Simulation summary

## ludwigite-type BFeNi2O5
r2SCAN+U results
Pugh's ratio B/G: 2.30
longitudinal speed of sound: 7.65 km/s
v_t: 4.01 km/s
average sound velocity: 4.49 km/s
Debye temperature θ_D: 632 K
κ_ph,min: 2.0 W/(m K)

## V3S4 in C2/m
DFT-r2SCAN results
Pugh's ratio B/G: 1.31
longitudinal speed of sound: 6.51 km/s
v_t: 4.00 km/s
average sound velocity: 4.42 km/s
Debye temperature θ_D: 515 K
κ_ph,min: 1.2 W/(m K)

## C6H5O3PSn (tin(II) phenylphosphonate) in Cc, No. 9
r2SCAN+rVV10 results
Pugh's ratio B/G: 1.51
longitudinal speed of sound: 3.19 km/s
v_t: 1.89 km/s
average sound velocity: 2.10 km/s
Debye temperature θ_D: 277 K
κ_ph,min: 0.76 W/(m K)

## Ba2Nb2O7 in C2/m
DFT-r2SCAN results
Pugh's ratio B/G: 3.39
longitudinal speed of sound: 4.11 km/s
v_t: 1.89 km/s
average sound velocity: 2.13 km/s
Debye temperature θ_D: 232 K
κ_ph,min: 0.59 W/(m K)

## Sr3BiRhO6 in R-3c
DFT-r2SCAN results
Pugh's ratio B/G: 2.00
longitudinal speed of sound: 5.23 km/s
v_t: 2.87 km/s
average sound velocity: 3.19 km/s
Debye temperature θ_D: 389 K
κ_ph,min: 1.0 W/(m K)

## AgHfMgSc in P4mm, No. 99
DFT-r2SCAN results
remark: metallic, and in good metals electrons carry most of the heat
Pugh's ratio B/G: 1.95
longitudinal speed of sound: 4.19 km/s
v_t: 2.31 km/s
average sound velocity: 2.58 km/s
Debye temperature θ_D: 279 K
κ_ph,min: 0.65 W/(m K)

## FeIr4Al5 in P4/mmm
DFT-r2SCAN results
remark: metallic, and in good metals electrons carry most of the heat
Pugh's ratio B/G: 1.65
longitudinal speed of sound: 5.98 km/s
v_t: 3.46 km/s
average sound velocity: 3.84 km/s
Debye temperature θ_D: 487 K
κ_ph,min: 1.3 W/(m K)

## Fe2La3O10 in C2/m, No. 12
r2SCAN+U results
remark: metallic, and in good metals electrons carry most of the heat
Pugh's ratio B/G: 2.66
longitudinal speed of sound: 5.60 km/s
v_t: 2.80 km/s
average sound velocity: 3.14 km/s
Debye temperature θ_D: 400 K
κ_ph,min: 1.1 W/(m K)

## Bi2NiMnO6 in P21/c
r2SCAN+U results
Pugh's ratio B/G: 2.07
longitudinal speed of sound: 5.10 km/s
v_t: 2.76 km/s
average sound velocity: 3.08 km/s
Debye temperature θ_D: 405 K
κ_ph,min: 1.2 W/(m K)

## Fe6Ge6Yb in P6/mmm, No. 191
DFT-r2SCAN results
remark: metallic, and in good metals electrons carry most of the heat
Pugh's ratio B/G: 1.53
longitudinal speed of sound: 5.29 km/s
v_t: 3.13 km/s
average sound velocity: 3.46 km/s
Debye temperature θ_D: 426 K
κ_ph,min: 1.1 W/(m K)

## D022-scandium trialuminide
DFT-r2SCAN results
remark: metallic, and in good metals electrons carry most of the heat
Pugh's ratio B/G: 1.23
longitudinal speed of sound: 7.93 km/s
v_t: 4.96 km/s
average sound velocity: 5.46 km/s
Debye temperature θ_D: 625 K
κ_ph,min: 1.5 W/(m K)

## Mo6TaV in P4/mmm, No. 123
DFT-r2SCAN results
remark: metallic, and in good metals electrons carry most of the heat
Pugh's ratio B/G: 2.34
longitudinal speed of sound: 6.11 km/s
v_t: 3.19 km/s
average sound velocity: 3.57 km/s
Debye temperature θ_D: 426 K
κ_ph,min: 1.1 W/(m K)